Simulation summary

1. amorphous In-Ga-Zn oxide (In:Ga:Zn = 3:2:1), Ga atom (bonded to 4 O; to 5 O without the defect; 2.42 Å from the defect) at an O vacancy (charge +2; the missing O was bonded to 3 In and 1 Ga; nearest metals In at 2.3 Å, In at 2.4 Å, Ga at 2.4 Å, In at 2.5 Å and Ga at 3.7 Å): HSE06 on r2SCAN geometries (remark: such values missed their lab check; a learned potential made the glass) gallium-71 quadrupolar coupling C_Q 18.3 MHz
2. a-GaZnO (Ga:Zn = 5:1), Ga atom (bonded to 6 O at 1.92 to 2.01 Å), defect-free, quenched sample 4: HSE06 on r2SCAN geometries (remark: such values missed their lab check; a learned potential made the glass) gallium-71 quadrupolar coupling C_Q 2.8 MHz
3. amorphous In-Ga oxide (In:Ga = 1:2), Ga atom (bonded to 5 O at 1.85 to 2.11 Å) (the higher in coupling of 2 such), defect-free, quenched sample 3: r²SCAN (remark: such values missed their lab check; a learned potential made the glass) gallium-71 quadrupolar coupling C_Q 24.6 MHz, quadrupolar asymmetry 0.71
4. a-InGaO (In:Ga = 1:5), Ga atom (neighbours O at 1.84, 1.85 and 1.87 Å; H at 1.58 Å; nearest metal Ga at 2.90 Å; 1.58 Å from the defect) at an O vacancy with one H 3.0 Å away (charge -1; as H on metal; the missing O was bonded to 3 Ga; the metals nearest to the vacant site are Ga at 1.4 Å, Ga at 1.7 Å, Ga at 2.2 Å, Ga at 3.5 Å and Ga at 3.5 Å): r²SCAN (remark: such values missed their lab check; a learned potential made the glass; metals trap two of the electrons, and in HSE06 such forms are almost never as stable as charge +1; includes a lasting rearrangement of the glass) gallium-71 quadrupolar coupling C_Q 7.9 MHz, quadrupolar asymmetry 0.80
5. amorphous Ga-Zn oxide (Ga:Zn = 2:1), Ga atom (bonded to 4 O; 4.00 Å from the defect) at interstitial H (charge +1; as a hydroxyl; nearest metals Ga at 2.5 Å, Zn at 2.6 Å, Ga at 3.2 Å, Zn at 3.3 Å and Ga at 3.3 Å): r²SCAN (remark: such values missed their lab check; a learned potential made the glass; includes a lasting rearrangement of the glass; the sign means little, as η is near 1) gallium-71 quadrupolar coupling C_Q -6.2 MHz, quadrupolar asymmetry 0.99
6. amorphous-phase Ga2O3, Ga atom (bonded to 5 O; 3.38 Å from the defect) at an O vacancy holding one H (charge -1; as H on metal; the missing O was bonded to 3 Ga; nearest metals Ga at 1.4 Å, Ga at 1.5 Å, Ga at 2.6 Å, Ga at 2.8 Å and Ga at 3.4 Å): HSE06 on r2SCAN geometries (remark: such values missed their lab check; a learned potential made the glass; the structure isn't a minimum in HSE06; metals trap two of the electrons) gallium-71 quadrupolar coupling C_Q -11.3 MHz
7. amorphous indium gallium zinc oxide with an atomic ratio of In:Ga:Zn = 2:3:1, Ga atom (neighbours O at 1.76, 1.76 and 1.79 Å; nearest metal Zn at 2.90 Å; 2.37 Å from the defect) at an O vacancy (charge +2; the missing O was bonded to 2 In and 2 Ga; nearest metals Ga at 2.4 Å, In at 2.5 Å, Ga at 2.6 Å, In at 2.9 Å and In at 3.6 Å): HSE06 on r2SCAN geometries (remark: such values missed their lab check; a learned potential made the glass) gallium-71 quadrupolar coupling C_Q 67.4 MHz, quadrupolar asymmetry 0.06
8. amorphous indium gallium zinc oxide with an atomic ratio of In:Ga:Zn = 1:1:4, Ga atom (bonded to 4 O; 3.86 Å from the defect) at an O vacancy (charge 0; the missing O was bonded to 4 Zn; nearest metals Zn at 1.6 Å, Zn at 1.9 Å, Zn at 1.9 Å, Zn at 3.0 Å and In at 3.6 Å): HSE06 on r2SCAN geometries (remark: such values missed their lab check; a learned potential made the glass) gallium-71 quadrupolar coupling C_Q 16.2 MHz
9. amorphous In-Ga-Zn oxide (In:Ga:Zn = 1:4:1), Ga atom (bonded to 4 O; 3.41 Å from the defect) at interstitial H (charge +1; as a hydroxyl; nearest metals Ga at 2.4 Å, Ga at 2.4 Å, Ga at 2.8 Å, Zn at 3.0 Å and Ga at 3.1 Å): HSE06 on r2SCAN geometries (remark: such values missed their lab check; a learned potential made the glass) gallium-71 quadrupolar coupling C_Q 22.2 MHz
10. a-InGaO (In:Ga = 2:1), Ga atom (neighbours O at 1.80, 1.88 and 1.90 Å; H at 1.73 Å; nearest metal In at 3.21 Å; 1.73 Å from the defect) at an O vacancy holding one H (charge +1; as H on metal; the missing O was bonded to 2 In and 1 Ga; nearest metals Ga at 1.9 Å, In at 2.1 Å, In at 2.2 Å, In at 3.4 Å and In at 3.6 Å): r²SCAN (remark: such values missed their lab check; a learned potential made the glass) gallium-71 quadrupolar coupling C_Q -22.4 MHz, quadrupolar asymmetry 0.72
11. amorphous Ga-Zn oxide (Ga:Zn = 1:1), Ga atom (bonded to 4 O; 3.67 Å from the defect) at an O vacancy holding two H (charge 0; as two H on metals; the missing O was bonded to 2 Ga and 1 Zn; nearest metals Ga at 1.7 Å, Ga at 2.9 Å, Ga at 3.1 Å, Zn at 3.6 Å and Ga at 3.7 Å): r²SCAN (remark: such values missed their lab check; a learned potential made the glass; includes a lasting rearrangement of the glass) gallium-71 quadrupolar coupling C_Q -8.9 MHz, quadrupolar asymmetry 0.49
12. amorphous In-Ga-Zn oxide (In:Ga:Zn = 1:2:1), Ga atom (neighbours O at 1.93, 1.94, 1.95 and 2.14 Å; H at 1.59 Å; nearest metal Zn at 2.88 Å; 1.59 Å from the defect) at an O vacancy holding one H (charge -1; as H on metal; the missing O was bonded to 1 In, 1 Ga and 1 Zn; nearest metals In at 1.6 Å, Zn at 1.9 Å, Ga at 2.1 Å, Ga at 3.1 Å and Ga at 3.3 Å): LAK on r2SCAN geometries (remark: such values missed their lab check; a learned potential made the glass; it may ionize in a larger cell; metals trap two of the electrons, and in HSE06 such forms are almost never as stable as charge +1; includes a lasting rearrangement of the glass) gallium-71 quadrupolar coupling C_Q -12.0 MHz, quadrupolar asymmetry 0.72
13. a-InGaO (In:Ga = 1:1), Ga atom (bonded to 5 O; 3.98 Å from the defect) at an O vacancy holding one H (charge -1; as H on metal; the missing O was bonded to 2 In and 2 Ga; nearest metals Ga at 1.9 Å, In at 2.1 Å, In at 2.2 Å, Ga at 2.3 Å and Ga at 3.6 Å): r²SCAN (remark: such values missed their lab check; a learned potential made the glass; metals trap two of the electrons, and in HSE06 such forms are almost never as stable as charge +1) gallium-71 quadrupolar coupling C_Q 21.5 MHz, quadrupolar asymmetry 0.22
14. amorphous indium gallium zinc oxide with an atomic ratio of In:Ga:Zn = 1:3:6, Ga atom (bonded to 4 O; 3.79 Å from the defect) at interstitial H (charge -1; as a hydroxyl; nearest metals Zn at 2.3 Å, Zn at 2.4 Å, Ga at 2.6 Å, Zn at 2.6 Å and In at 3.0 Å): HSE06 on r2SCAN geometries (remark: such values missed their lab check; a learned potential made the glass; metals trap two of the electrons, and in HSE06 such forms are almost never as stable as charge +1; includes a lasting rearrangement of the glass) gallium-71 quadrupolar coupling C_Q 20.2 MHz
15. amorphous In-Ga-Zn oxide (In:Ga:Zn = 2:1:2), Ga atom (bonded to 5 O; 3.66 Å from the defect) at an O vacancy (charge +2; the missing O was bonded to 2 In and 1 Zn; nearest metals In at 2.3 Å, Zn at 2.6 Å, Zn at 2.8 Å, In at 2.9 Å and Zn at 3.2 Å): LAK on r2SCAN geometries (remark: such values missed their lab check; a learned potential made the glass) gallium-71 quadrupolar coupling C_Q -22.7 MHz